| compound | symmetry | method | remark | result |
|---|---|---|---|---|
| Mg2 O3 Zn1 | Cc | r2SCAN | without LO-TO splitting | highest zone-center phonon frequency 554 cm-1 |
| hexagonal monocalcium aluminate | - | r2SCAN | - | static dielectric constant 9.0 |
| B2 Mg3 Mn1 O8 | C2/m | r2SCAN+U | - | mean on site force constant (Mg) 180 N/m; mean on site force constant (Mn) 445 N/m; mean on site force constant (B) 626 N/m; mean on site force constant (O) 319 N/m |
| Al1 P1 Se1 Zn1 | R3m | r2SCAN | - | isochoric specific heat at 298 K 0.436 J/(g K) |